Zr4V4SiGe3 in I4mm / TM / D(E) averaged from about 0.4 eV below to about 0.4 eV above E_F: 0.518 states/eV per atom
O8P2SrTa in C2/m, (001) biaxial strain, ε = -1% / DFT-LDA / D(E) averaged from about 0.4 eV below to about 0.4 eV above E_F: 0.431 states/eV per atom
AlB8Cd2Ta in P6/mmm, using the Mg2TaAlB8 cell parameters / MS0 / D(E) averaged from about 0.4 eV below to about 0.4 eV above E_F: 0.155 states/eV per atom
AgAl2Cu3Ni in Cm / BEEF-vdW (remark: doubtful: it relaxed to a cell whose proportions differ from the given one's by over 8%) / D(E) averaged from about 0.4 eV below to about 0.4 eV above E_F: 0.338 states/eV per atom / ΔH_mix relative to Ag2Cu3Al2 (C2/m) and Ni2Cu3Al2 (C2/m): 13.56 meV per atom
CuAl in Pmma, on the lattice of AgAl / r2SCAN meta-GGA / D(E) averaged from about 0.4 eV below to about 0.4 eV above E_F: 0.260 states/eV per atom / Γ-point frequency of the computational cell's topmost phonon branch: 181.2 cm⁻¹
MnO in F-43m / r2SCAN+rVV10 / D(E) averaged from about 0.4 eV below to about 0.4 eV above E_F: 0.112 states/eV per atom / spin polarisation near the Fermi level: 99.56 % / largest local spin magnetic moment μ_spin: 4.237 Bohr magnetons; vs measured: MnO (Fm-3m): ordered moment 5 μB (for Mn, neutron diffraction)
BiInNi in F-43m / r2SCAN meta-GGA / D(E) averaged from about 0.4 eV below to about 0.4 eV above E_F: 0.451 states/eV per atom / Γ-point frequency of the computational cell's topmost phonon branch: 153.6 cm⁻¹
C6NbTa4Ti in P3m1 / HSE12s / D(E) averaged from about 0.4 eV below to about 0.4 eV above E_F: 0.261 states/eV per atom
Ga2InN3Zr6 in C2/m / r2SCAN+rVV10 / D(E) averaged from about 0.4 eV below to about 0.4 eV above E_F: 0.375 states/eV per atom
MnNi2Pt2 in C2/m / HSE06 hybrid DFT / D(E) averaged from about 0.4 eV below to about 0.4 eV above E_F: 0.430 states/eV per atom / spin polarisation near the Fermi level: -24.41 % / largest local spin magnetic moment μ_spin: 4.173 Bohr magnetons
As in C2/m / mTASK / D(E) averaged from about 0.4 eV below to about 0.4 eV above E_F: 0.071 states/eV per atom
NbS2 in P63/mmc, on the lattice of NbSe2 / r2SCAN+rVV10 / D(E) averaged from about 0.4 eV below to about 0.4 eV above E_F: 0.642 states/eV per atom